Calculated properties

When maximum microcline (KAlSi<sub>3</sub>O<sub>8</sub>) is calculated with HSE06, the calculated minimum direct band gap is 6.91 eV.